(101)-oriented α-cristobalite SiO2 with a single-silanol surface concentration of 4.9 × 10¹⁴ cm⁻², F atom (bonded to B; F-B 1.37 Å; one of 2 alike) of intact adsorbed BF3, adsorbed at a surface density of 0.61 × 10¹⁴ per cm² / r2SCAN on r2SCAN+rVV10 geometries / Bader charge of F (ground state) -0.85 e / Bader charge of F (with the core hole, counting its charge) -0.01 e / adsorbate's gain of Bader electrons with the core hole (which overstates the charge transfer) 0.09 / range of the initial-state F 1s shifts over the like atoms (highest less lowest) 0.10 eV
interstitial K in amorphous In2O3, charge state +1, averaged over cells / DD-PBE0 on r2SCAN geometries (remark: not checked against measurements; a learned potential made the glass) / barrier to migrate 10 Å from its lowest site 2.96 eV
clean Mo(110), N atom (bonded to 2 C and Zr) of intact adsorbed Zr(NMe2)4, adsorbed at a surface density of 0.89 × 10¹⁴ per cm² / PBEsol ΔSCF on r2SCAN+rVV10 geometries (remark: not checked against measurements; the hole is probably overscreened in this small cell; a charge-transfer final state, so the main line may lie higher) / core-level N 1s binding-energy shift (relative to N bonded to 2 C and Zr in gaseous Zr(NMe2)4, after adding the adsorbate-free surface's work function) 0.05 eV
gaseous GaCl3(PH3), name: trichloro(phosphine)gallium / binary-encounter-Bethe (BEB) theory on Hartree-Fock orbitals with an ωB97M-V threshold (remark: not checked against measurements) / total electron-impact ionization cross section at 100 eV 15.5 Å² / total electron-impact ionization cross section at 200 eV 12.1 Å² / total electron-impact ionization cross section at 500 eV 7.12 Å² / total electron-impact ionization cross section at 1000 eV 4.35 Å²
zinc blende ZnO with Mg on 58.3% of the cation sites, stress-free, one quasi-random Mg28Zn20O48 cell / PBEsol (remark: not checked against measurements) / lattice constant a 4.559 Å
amorphous 1:2:1 indium-gallium-zinc oxide, O atom (bonded to 1 In and 2 Ga; 2.70 Å from the defect) at an O vacancy holding two H (charge +2; as one H on metal and a hydroxyl; the missing O was bonded to 1 In, 2 Ga and 1 Zn; nearest metals Zn at 1.8 Å, In at 2.0 Å, Ga at 2.4 Å, Ga at 2.8 Å and Ga at 3.2 Å) / r2SCAN (remark: such values missed their lab check; a learned potential made the glass; includes a lasting rearrangement of the glass) / quadrupole coupling C_Q of ¹⁷O 5.40 MHz / field-gradient asymmetry η 0.32
amorphous 1:4:1 indium-gallium-zinc oxide, In atom (with a share of the trapped electrons; neighbours O at 2.13, 2.17, 2.20 and 2.63 Å; nearest metal In at 2.92 Å; 4.36 Å from the defect) at interstitial H (charge -1; as a hydroxyl; nearest metals Ga at 2.4 Å, Zn at 2.6 Å, In at 2.8 Å, In at 2.9 Å and Ga at 3.2 Å) / LAK on r2SCAN geometries (remark: such values missed their lab check, which had only other elements; a learned potential made the glass; metals trap two of the electrons, and in HSE06 such forms are almost never as stable as charge +1) / quadrupole coupling C_Q of ¹¹⁵In -284 MHz / field-gradient asymmetry η 0.53
gas-phase reaction YCl2(NHtBu) → YCl2 + NHtBu / CCSD(T)//PBE0-D3(BJ) (remark: not checked against measurements) / bond dissociation enthalpy at 298 K 403.7 kJ/mol
amorphous In-Ga-Zn oxide (In:Ga:Zn = 2:1:1), O atom (bonded to 1 Ga and 2 Zn at 1.81 to 1.98 Å), defect-free, quenched sample 3 / LAK on r2SCAN geometries (remark: such values missed their lab check; a learned potential made the glass; the sign means little, as η is near 1) / quadrupole coupling C_Q of ¹⁷O -3.96 MHz
F-loss channel forming MnF3⁻ in DEA to gaseous MnF4 / r2SCAN-D4//ωB97X-D3(BJ) (remark: not checked against measurements) / thermochemical threshold energy at 0 K 0.21 eV
reconstructed clean β-Si3N4(0001) surface after replacement of 2.7 N atoms per nm² with 3 Cl each, reaction N(surface) + 3/2 Cl2(g) → 3 Cl(surface) + 1/2 N2(g), simulation cell with a 1.50 nm² cross-section parallel to the surface / RPBE//r2SCAN+rVV10 (remark: not checked against measurements; a rebuilt layer, which a real surface needn't reach; its edge-sharing tetrahedra may be unusually reactive) / mean reaction energy (from zero up to this coverage) -5.99 eV
monoclinic HfO2(010) sandwiched between TiN(001) electrodes, Ti atom (bonded to 1 H at 1.85 Å and 5 N at 2.01 to 2.18 Å; bonded to the added H; in the electrode's outer plane) at interstitial H (1.7 Å into the monoclinic HfO2(010) from the electrode's outer plane) in a stack / PBEsol ΔSCF on r2SCAN geometries (remark: atoms' shifts narrowly missed their lab check; one small model of the interface; the stack has a lower, rebuilt form; includes a wider rearrangement of the stack; atoms move off their sites) / core-level Ti 2p binding-energy shift (relative to the same atom without the defect) -0.16 eV / initial-state part of the Ti 2p shift (relative to the same atom without the defect) -0.28 eV / final-state (screening) part of the Ti 2p shift (relative to the same atom without the defect) 0.12 eV
ZrN [Fm-3m], in shear on (111) along [11-2], other stresses relaxed / RPBE / true shear stress (at 21% shear strain) 28.8 GPa / true shear stress (at 24.5% shear strain) 31.5 GPa
entrance-channel complex of the gas-phase IrCl3 + H → IrCl2 + HCl abstraction, 2S + 1 = 4 / ωB97X-D3(BJ) / Ir-Cl distance (bond that the reaction breaks) 2.20 Å / Ir-Cl Mayer bond order (bond that the reaction breaks) 1.13 / H-Cl distance (bond that the reaction forms) 2.59 Å / H-Cl Mayer bond order (bond that the reaction forms) 0.04
an antiparallel bilayer of GaS in AbbA BaaB stacking, sites lettered from the bottom, anions in capitals / rev-vdW-DF2 (remark: not checked against measurements) / interlayer shear mode of rigid layers 15.4 cm-1 / interlayer breathing mode of rigid layers 31.1 cm-1
[Bi(C3H4N2)(H2O)7]3+ (solvent: water), dodecahedral, singlet, ligand bound by 1 ring N, protonated at ring N; ligand, in any protonation state: imidazole / ωB97M-V/SMD//B3LYP-D4 with 12 explicit outer waters / total intrinsic atomic orbital charge on the outer waters 0.66 e
hydroxylated monoclinic HfO2(-111) surface (2.3 terminal OH/nm², 2.3 bridging OH/nm²), C atom (in C2H7N, which has no bond to the surface; bonded to 3 H and N; one of 2 alike) of reacted Zr(NMe2)4 (split into C6H18N3Zr (on Hf and O) and C2H7N (with H from the slab, with no bond to the surface)), adsorbed at a surface density of 0.76 × 10¹⁴ per cm² / r2SCAN on r2SCAN+rVV10 geometries (remark: other products may be lower) / Bader charge of C (ground state) 0.47 e / Bader charge of C (with the core hole, counting its charge) -0.74 e / adsorbate's gain of Bader electrons with the core hole (which overstates the charge transfer) 0.09 / range of the initial-state C 1s shifts over the like atoms (highest less lowest) 0.22 eV
gaseous AgBr, name: silver monobromide / ωB97M-V//ωB97X-D3(BJ) / Ag 5s share of the extra electron's orbital in the relaxed anion 74 % / Br 4p share of the extra electron's orbital in the relaxed anion 11 % / share of the extra electron's orbital in the relaxed anion that lies outside the free atoms' occupied shells 12 % / root-mean-square radius of the extra electron's orbital in the relaxed anion 2.4 Å
an O vacancy in amorphous In-Ga oxide (In:Ga = 1:2), 180-atom sample no. 8 / HSE06 (remark: a learned potential made the glass; not checked against measurements; the RPA puts such levels lower in energy; corrected for the glass's own relaxation) / transition level below conduction band (+2/0, between each charge's most stable site) -0.16 eV
Au single atom on pristine InSe monolayer, free-standing / HSE06+rVV10 on r2SCAN+rVV10 geometries (remark: the same calculation in r2SCAN+rVV10 missed its lab check; may not be converged) / energy relative to the free atom (at the transition state for passing through) -0.49 eV
Li adatom on free-standing 1H-WSe2 monolayer with a W monovacancy / HSE06+rVV10 on r2SCAN+rVV10 geometries (remark: the same calculation in r2SCAN+rVV10 missed its lab check) / binding energy (at its deepest site, against the free atom, positive if bound) 4.30 eV / energy relative to the free atom (at the transition state for passing through) -3.34 eV / energy relative to an adatom on the pristine sheet (at its deepest site) -3.12 eV / energy relative to an adatom on the pristine sheet (at the transition state for passing through) -2.16 eV
gas-phase dissociative electron attachment e⁻ + ReO3(OMe) → ReO2(OMe) + O⁻ / PBE0-D3(BJ)//ωB97X-D3(BJ) (remark: not checked against measurements) / thermochemical threshold energy at 0 K 4.51 eV
MoP [P-6m2], free-standing 1.11 nm thick (0001) film, 7 atomic layers, both faces Mo-terminated, with 5.5 N atoms/nm² adsorbed in an ordered layer on the top face, 300 K, current along [11-20] / RPBE on rescaled r2SCAN geometries (remark: not checked against measurements) / ballistic conductance per width 6.63 G₀/nm / ballistic conductance per cross-sectional area 0.459 ×10¹⁵ S/m² / ratio to the bulk's ballistic conductance per area 0.759 / ratio to the bulk's conductivity (at the same constant relaxation time) 0.318 / ratio to the clean film's ballistic conductance (along the same crystal direction) 0.718
CH3O-covered Si/Ti-terminated C54-TiSi2(131) (a < b < c setting), 1.11 nm² of surface per periodic cell / r2SCAN+rVV10//rev-vdW-DF2 (remark: not checked against measurements; at best metastable in rev-vdW-DF2) / mean formation energy per adsorbate (11.8 per nm², against CH4(g), H2O(g) and H2(g)) 0.57 eV